{"compound": "YB2C2(101) surface", "space_group": "I4/mcm, No. 140", "system": "film thickness 12.7 Å", "method": "DFT (PBEsol)", "surface energy [J/m2]": 1.85}
{"compound": "KRhSe2(11-20) surface", "space_group": "R3m, No. 160", "system": "film thickness 5.7 Å", "method": "mBEEF", "remark": "doubtful: it includes the strain energy of another functional's geometry", "surface energy [J/m2]": 0.65}
{"compound": "Sc3GeS2(11-20) surface", "space_group": "P-3m1, No. 164", "system": "film thickness 5.6 Å", "method": "HSE06 hybrid DFT", "remark": "doubtful: it includes the strain energy of another functional's geometry", "surface energy [J/m2]": 1.30}
{"compound": "ScMnPt2", "space_group": "I4/mmm", "system": "(100) surface, 8.2 Å film", "method": "HSE06 hybrid DFT", "remark": "doubtful: it includes the strain energy of another functional's geometry", "surface energy [J/m2]": 1.61}